According to DD-RSH-CAM, Ag_i in B1 magnesium oxide (remark: a lower state may be missing; a further charge may be stable; this method missed its lab check) has a minimum stable charge q_min of -1 e.
At the r2SCAN level, an O atom (bonded to 1 In, 1 Ga and 1 Zn; to 1 In, 1 Ga and 2 Zn without the defect; 3.38 Å from the defect) at an O vacancy holding one H (charge +1; as H on metal; the missing O was bonded to 2 Ga and 2 Zn; nearest metals Zn at 1.6 Å, Zn at 2.2 Å, Ga at 2.3 Å, Ga at 2.6 Å and Ga at 3.5 Å) in amorphous InGaZnO4 cooled from the melt at 3 K/ps (remark: not checked against measurements; a learned potential made the glass; without the cell's charged background, about 0.2 eV higher per unit of positive charge; with the core hole its sign may differ) shows an initial-state oxygen 1s core-electron binding energy minus its mean value in the film without defects of 0.14 eV and an initial-state ΔBE(O 1s) vs. the same atom without the defect of -0.14 eV.
At the scalar-relativistic r2SCAN level, a pair of neutral Se and Pd atoms in vacuum (for the lowest-energy unrestricted determinant found) shows a net number of unpaired spins at a separation of 0.9 Å of 0.00, a net number of unpaired spins at a separation of 1 Å of 2, a net number of unpaired spins at a separation of 1.1 Å of 2, a net number of unpaired spins at a separation of 1.2 Å of 2, a net number of unpaired spins at a separation of 1.3 Å of 2 and a net number of unpaired spins at a separation of 1.4 Å of 2.
At the HSE06-D3(BJ)//r2SCAN+rVV10 level, a neutral Al atom on Ge's site in H-terminated Ge(110) (periodic surface cell, 1.36 nm²) (remark: r2SCAN+rVV10 missed its lab check) shows an E(top layer) − E(layer 6) of 0.20 eV, an E(layer 2) − E(layer 6) of 0.07 eV, a segregation energy, 6th atomic layer → 3rd atomic layer (negative = favourable) of 0.03 eV, a ΔE_seg (L6 → L4), <0 favourable of 0.00 eV and a segregation energy from the sixth atomic layer to the top atomic layer, with that site's H gone to the gas as ½ H2 (negative if favourable) of 0.03 eV.
At the ωB97X-D3(BJ) level, gaseous GaMe(OiPr) (name: isopropoxo(methyl)gallium) shows an E_ZPE of 3.639 eV.
According to r2SCAN-D4//ωB97X-D3(BJ), the gas-phase bond fission of SiOI yielding SiI + O (remark: not checked against measurements) has a dissociation energy at 0 K of 5.83 eV.
At the r2SCAN-D4//ωB97X-D3(BJ) level, gaseous Ge(NMe2)4 (name: tetrakis(dimethylamino)germane) (remark: not checked against measurements) shows a first vertical ionization energy of 6.79 eV and an IP_ad of 6.73 eV.
According to harmonic transition-state theory on RPBE//rev-vdW-DF2, the formation of surface-bound ethylcyclopentadienyl and SiI2 from adsorbed cyclo[C(CH2CH3)(SiI2)CHCHCHCH] on the Si termination of NiSi2(111) (remark: a reactant or product has no intact minimum) has a log10 k_f(200 °C) in s⁻¹ of 8.1, a log10 k_f(300 °C) in s⁻¹ of 9.3 and a log10 k_f(400 °C) in s⁻¹ of 10.1.
At the PBEsol + Kubo-Greenwood level, amorphous solid Ti3Al (melt-quenched, static structure) (remark: the same calculation in r2SCAN missed its lab check on glasses; a learned potential made the glass) shows a residual dc resistivity of 166 μΩ-cm.
According to harmonic transition-state theory on optB88-vdW//rev-vdW-DF2, the step in which adsorbed CH3CC and adsorbed O react to give adsorbed CH2CC and adsorbed OH on Ni(111) (remark: the same calculation in rev-vdW-DF2 missed its lab check on barriers) has a log₁₀(k_1/s⁻¹), forward step, per site with θ = 1 for each adsorbed reactant, T = 200 °C of 0.8, a log₁₀(k_1/s⁻¹), forward step, per site with θ = 1 for each adsorbed reactant, T = 300 °C of 2.9, a log₁₀(k_1/s⁻¹), forward step, per site with θ = 1 for each adsorbed reactant, T = 400 °C of 4.4 and a log10 of the reverse rate coefficient in s⁻¹ per surface site at 300 °C, for unit coverages of the reacting species of 6.4.
According to r2SCAN, an O atom (bonded to 2 In and 1 Ga; 3.97 Å from the defect) at interstitial H (charge -1; as H on metal; nearest metals In at 1.9 Å, In at 2.3 Å, In at 2.7 Å, In at 3.2 Å and Ga at 3.4 Å) in amorphous In-Ga-O with In:Ga = 1:1 (remark: such values missed their lab check; a learned potential made the glass; usually not the lowest form at this charge) has an electric quadrupole coupling constant C_Q of the O-17 nucleus of 5.36 MHz and a η (EFG) of 0.54.
According to ωB97M-V//ωB97X-D3(BJ), gaseous ClO2 (name: chlorine dioxide) (remark: not checked against measurements) has an IP_ad of 10.54 eV, an electron affinity (vertical) of 1.70 eV and an anion vertical electron detachment energy (VEDE) of 2.44 eV.
At the HSE06 on r2SCAN geometries level, boron-doped 4H-SiC (P6_3mc) with [B_Si] = 7.6×10²⁰ cm⁻³ (1.56% of that sublattice) (periodic neutral impurity centers of 3m symmetry, hexagonal site with a first shell of 4 C, pristine r2SCAN lattice vectors, non-SOC calculation) (remark: not checked against measurements; another form is close in energy, and other methods may prefer it) shows a v_doped/v_undoped (band velocity at the Fermi surface, supercell folding corrected) of 1.04, a fraction of spectral weight remaining in the unfolded band at the Fermi surface (FS) of 88 %, a B character of the band at the Fermi surface of 1.5 % and a pre-doping band weight on the replaced atom at E_F of 0.4 %.
According to r2SCAN, Ag_i migration in carbon (space group Fd-3m) (path: the lowest for long-range travel, charge 0) (remark: a change of spin could lower the barrier; a rival form or path lies close; this method missed its lab check) has a lowest principal component of the activation elastic dipole tensor, transition state minus the orientation average of the ground state (positive if the crystal expands) of -27.1 eV, a second-largest eigenvalue of the migration dipole tensor P_sad − ⟨P_gs⟩, ground state averaged over its orientations, positive sign for dilation of 15.5 eV and a highest principal value of the activation elastic dipole tensor (saddle point minus orientation-averaged ground state, positive for expansion) of 16.0 eV.
According to rev-vdW-DF2, Ni-terminated δ-Ni2Si(100) (axes b < a < c) with adsorbed cyclo[C(CH2CH3)(SiI2)CHCHCHCH] (remark: some starts fell apart, so it may be short-lived) has a maximum Si–I bond distance in the adsorbate of 2.77 Å.
At the DD-RSH-CAM level, Bi_Si in α-silicon nitride (substitutional on Wyckoff letter c (multiplicity 6), nitrogen coordination number 4, mean neighbour distance 1.74 Å) (remark: a further charge may be stable; this method missed its lab check) shows a most positive stable charge of 1 e.
According to scalar-relativistic Hartree-Fock, a pair of neutral Li and Si atoms in vacuum (lowest state identified, atoms colliding head-on, vs. initial relative kinetic energy) (remark: not checked against measurements) has a distance of closest approach r_0 at E = 1 eV of 1.691 Å, a distance of closest approach r_0 at E = 3 eV of 1.524 Å, a distance of closest approach r_0 at E = 10 eV of 1.188 Å, a distance of closest approach r_0 at E = 30 eV of 0.848 Å, a distance of closest approach r_0 at E = 100 eV of 0.585 Å and a distance of closest approach r_0 at E = 300 eV of 0.3879 Å.
At the RPBE level, hafnia (space group P21/c) (baddeleyite, a < b < c, β = 100°, uniaxial tensile stress along [001]) (remark: not checked against measurements; the crystal gives way abruptly) shows an engineering tensile strain at peak stress of 5.6 %.
According to ωB97M(2)//PBE0-D3(BJ), the gas-phase reaction Al(CH3CH(CH2)CH3)2(CH3) → Al(CH3CH(CH2)CH3)2 + CH3 (remark: not checked against measurements) has a reaction enthalpy at 298 K of 351.7 kJ mol⁻¹.
At the HSE06 ΔSCF on r2SCAN geometries level, an O atom (neighbours Zn at 1.85 Å (which has 4 O), Ga at 1.85 Å (4 O), Ga at 1.88 Å (4 O)) in a-InGaZnO (In:Ga:Zn = 1:3:2) (quenched structure 4, no defects) (remark: not checked against measurements; a learned potential made the glass) shows an E_B(O 1s) − ⟨E_B(O 1s, defect-free film)⟩ of 0.76 eV.
At the optB88-vdW//r2SCAN+rVV10 level, bis(cyclopentadienyl)ruthenium adsorbed on a full inhibitor layer of bis(dimethylamino)dimethylsilane (bound by SiMe2(NMe2)2 + H* → SiC4H12N* + C2H7N; 2.1 per nm²), less one molecule per cell, on amorphous SiO2 surface bearing 4.1 OH groups per nm² (simulation cell cross-section 1.45 nm²) (remark: not checked against measurements; one patch of a glass that a learned potential made; the reference layer relaxed to a lower form; the slab has a lower form) shows a ΔE_ads for the molecularly adsorbed state (negative = stable) of -0.96 eV.
At the r2SCAN level, a Zn atom (bonded to 4 O; 2.55 Å from the defect) at an O vacancy (charge +2; the missing O was bonded to 3 In and 1 Zn; nearest metals In at 2.1 Å, In at 2.4 Å, Zn at 2.5 Å, In at 2.8 Å and Zn at 3.1 Å) in a-InGaZnO (In:Ga:Zn = 2:1:1) (remark: such values missed their lab check; a learned potential made the glass; includes a lasting rearrangement of the glass) shows a C_Q(⁶⁷Zn) of -22.0 MHz and a η (EFG) of 0.58.
According to ωB97M-V/SMD//B3LYP-D4, TS2 for cleavage of the Si–O bond of the SiO2 model cluster Si(OSiH3)F2-OSiH3 by HF in water (6 further explicit waters, etchant at 1 mol/L, associative path; at this point: Si-O forms) has a Si-O Wiberg bond order (bond to the leaving group) of 0.60, an IAO partial charge of the central Si of 1.98 e, a q_IAO(leaving O) of -0.99 e and a WBI of the forming Si–O bond of 0.05.
According to HISS, Sc_In in bixbyite indium(III) oxide (space group Ia-3) (6-coordinate In site, mean In–O bond length 2.19 Å, spin-only moments 1 μB (charge +1) and 0 μB (charge 0)) (remark: such barriers missed their lab check, and real ones can be far lower) has a classical e⁻ capture barrier (CCD curve crossing, q_initial = +1) of 0.38 eV.